First-principles data

* melt-quenched amorphous InGaZnO4 (quench rate 3 K/ps), Zn atom (neighbours O at 1.97, 2.05, 2.14 and 2.32 Å; H at 1.65 Å; nearest metal Zn at 2.70 Å; 1.65 Å from the defect) at interstitial H (charge -1; as H on metal; nearest metals Zn at 1.6 Å, Zn at 1.8 Å, Ga at 3.0 Å, Zn at 3.4 Å and Zn at 3.4 Å): HSE06 on r2SCAN geometries (remark: such values missed their lab check; a learned potential made the glass; usually not the lowest form at this charge; includes a lasting rearrangement of the glass) ⁶⁷Zn quadrupolar coupling constant C_Q 21.4 MHz, quadrupolar asymmetry 0.70